rhombohedral LaAlO$_{3}$ in R-3c, No. 167, Ca–N defect pair (CaLa–NO) | PBE0 (remark: Ca_La–N_O(+5) may not be converged) | (5+/4+) level relative to the valence band maximum: 0.47 eV
Ti2IrPdCu2In2 in P-4m2 | r2SCAN | Ir NQCC (absolute value): 6.54 MHz | highest NQR transition frequency for Ir: 3.27 MHz
Eu1 O8 Tc2 in P-3m1, No. 164 | r2SCAN+U | Curie point T$_{c}$: 2.4 K | molecular-field ordering temperature: 3.1 K | Curie-Weiss temperature θ$_{CW}$: 3.1 K | magnon bandwidth: 0.33 meV | spin stiffness D: 1.4 meV Å² | micromagnetic exchange constant: 0.02 pJ/m
Au1 Cu14 Zn1 in Amm2, No. 38, Mössbauer signal from 197Au nuclei | r2SCAN | quadrupole splitting ΔE$_{Q}$ of Au: -0.61 mm/s | V$_{zz}$(Au): -5.58 ×10²¹ V/m² | η of the EFG at Au: 0.44
FeGa2Al6 in P-62m | r2SCAN + spin-orbit coupling | MCA constant: 0.030 MJ/m³ | MCA energy: 0.026 meV per magnetic atom
Cr2 O6 Sn1 Zn1 in R3, No. 146 | r2SCAN + spin-orbit coupling | MCA constant: 0.022 MJ/m³ | MCA energy: 0.0071 meV per magnetic atom
Os1 Y3 in Pnma, No. 62, Mössbauer signal from 189Os nuclei | r2SCAN | e²qQ for Os: 11.18 mm/s | V$_{zz}$(Os): 15.7 ×10²¹ V/m² | η of the EFG at Os: 0.15
Ir1 P1 S1 in P2$_{1}$/c, No. 14 | r2SCAN | V$_{zz}$(Ir): 9.13 ×10²¹ V/m² | η of the EFG at Ir: 0.32 | Ir NQCC (absolute value): 180 MHz | highest NQR transition frequency for Ir: 91.5 MHz
Al2 Pt5 Y1 in I4/mmm, No. 139, neutral Y vacancy (VY), Y-rich growth conditions | r2SCAN (remark: ends as Al on Y's site beside a vacancy of Al) | formation energy: 4.5 eV
Cu3 Fe1 Ni4 in I4/mmm, No. 139 | r2SCAN + spin-orbit coupling | μ$_{orb}$ of Fe (spins ∥ c): 0.044 Bohr magnetons | orbital contribution to the Fe magnetic moment with spins oriented along the a axis: 0.055 Bohr magnetons
Al9 Ca1 Ir2 in I4$_{1}$/amd, No. 141 | r2SCAN | V$_{zz}$(Ir): 12.5 ×10²¹ V/m² | η of the EFG at Ir: 0.66
B2 K3 O6 Y1 in Pnnm, No. 58, temperature: 300 K | r2SCAN | 100 × τ$_{4ph}$⁻¹/τ$_{total}$⁻¹ for heat-carrying modes: 23 | coherences' conductivity κ$_{C}$ as a percentage of total lattice thermal conductivity: 36
Y5HfIr6 in Cmmm | r2SCAN | V$_{zz}$(Hf): -4.60 ×10²¹ V/m² | η of the EFG at Hf: 0.18 | Hf NQCC (absolute value): 375 MHz | highest NQR transition frequency for Hf: 80.1 MHz
Mo1 O6 Ti1 V2 in R3, No. 146 | r2SCAN+U | 1D u$_{rms}$(Ti) at 298 K: 0.066 Å | 1D u$_{rms}$(V) at 298 K: 0.064 Å | 1D u$_{rms}$(Mo) at 298 K: 0.058 Å | 1D u$_{rms}$(O) at 298 K: 0.074 Å
N3 Sc2 Y1 in P-3m1, No. 164, Sc-on-Y antisite defect (ScY), at the defect's most favorable μ limit | r2SCAN with HSE06 band edges | E$_{form}$ (E$_{F}$ at midgap): -0.08 eV
Ca1 P1 S4 Tl1 in P2$_{1}$/m, No. 11 | r2SCAN+rVV10 shifted to the HSE06 gap | computed offset of the absorption onset above the band gap: 0.59 eV | theoretical maximum power conversion efficiency of a 0.5 μm thick solar cell from direct absorption: 1.2 %
Fe1 Ru1 Si2 Y1 in I-4m2, No. 119 | r2SCAN + spin-orbit coupling | orbital contribution to the Fe magnetic moment with spins oriented along the a axis: 0.077 Bohr magnetons | orbital contribution to the Ru magnetic moment with spins oriented along the a axis: 0.003 Bohr magnetons
Ge1 Rh1 V2 in P2$_{1}$/m, No. 11 | r2SCAN + spin-orbit coupling | Rh orbital magnetic moment (spin quantization axis along [−0.05 0 1]): 0.022 Bohr magnetons
amorphous Co68B32 | r2SCAN (remark: a learned potential made the glass) | elastic modulus: 182.437 GPa
Fe$_{2}$(C$_{2}$O$_{4}$)(HPO$_{4}$)$_{2}$·4H$_{2}$O in P2$_{1}$/c, No. 14 | r2SCAN + spin-orbit coupling | μ$_{orb}$ of Fe (spins ∥ c): 0.015 Bohr magnetons | orbital moment μ$_{L}$ of Fe for b-axis magnetisation: 0.014 Bohr magnetons
Ba2 O6 Ru1 Zn1 in Fm-3m, No. 225 | HSE06 | computed bandgap: 0.8 eV
Pd2PtB in Imm2 | r2SCAN | V$_{zz}$(Pt): -5.37 ×10²¹ V/m² | η of the EFG at Pt: 0.13
Bi25 Ga1 O39 in P1, No. 1, Sn at the Bi position (SnBi), Wyckoff site 1a, x = 0.25, y = 0.07, z = 0.58 | r2SCAN with HSE06 band edges | luminescence band width at 300 K for capture of an electron by the defect with charge 0: 0.53 eV
Ir1 Mn1 Ni6 in P4/mmm, No. 123, Mössbauer signal from 193Ir nuclei | r2SCAN | quadrupole splitting ΔE$_{Q}$ of Ir: 0.54 mm/s | V$_{zz}$(Ir): 3.53 ×10²¹ V/m² | η of the EFG at Ir: 0.00
Au1 Ga2 Pt2 in P4/mbm, No. 127, Mössbauer signal from 197Au nuclei | r2SCAN | quadrupole splitting ΔE$_{Q}$ of Au: 0.95 mm/s | V$_{zz}$(Au): 8.98 ×10²¹ V/m² | η of the EFG at Au: 0.00
amorphous In12Te88 | r2SCAN | static dielectric constant ε$_{0}$: 32.709
GaSe/BiTeBr vdW heterojunction | r2SCAN+rVV10 | dipole-induced potential step at the interface: -0.037 eV
Ca1 O4 Rh2 in Pnma, No. 62 | r2SCAN + spin-orbit coupling (remark: The undoped crystal's own electrons and holes change the coefficient by 10 μV/K or more up to 10¹⁹ per cm³ at 900 K, and the second set's often at heavier doping and lower temperature too. Those values, of which some even have their sign reversed, hang on the gap, and on giving electrons and holes the same relaxation time. r2SCAN usually makes a gap too narrow. HSE06 gives these bands a gap of 2.76 eV; The holes are so heavy that they may hop rather than move in bands, which the calculation assumes) | carrier concentration n = p in the undoped material at 600 K: 3.9e+15 cm^-3
delafossite YCuO2 in R-3m | GW (G0W0 from r2SCAN) | computed minimum direct band gap: 4.32 eV | VBM quasiparticle weight Z: 0.69 | Z$_{CBM}$: 0.80 | computed band gap including spin-orbit coupling: 4.18 eV | computed direct band gap with SOC: 4.29 eV; vs experiment: YCuO2 (phase not stated): optical gap = 3.5 eV
Cd5 O1 S4 in I-4m2, No. 119, Cd vacancy (VCd), crystallographic site 4e, x/a = 0, y/b = 0, z/c = 0.22 | r2SCAN with HSE06 band edges (remark: further charges may be stable) | (2+/1-) level relative to the valence band maximum: 1.13 eV | (2+/1-) level's depth below the conduction band minimum: 0.61 eV
PtSTe/PbI$_{2}$ vdW heterojunction | r2SCAN+rVV10 | dipole-induced potential step at the interface: 0.04 eV
β-NaAlO$_{2}$ | r2SCAN | powder SHG coefficient: 0.23 pm/V | Miller's rule coefficient Δ: 0.068 pm/V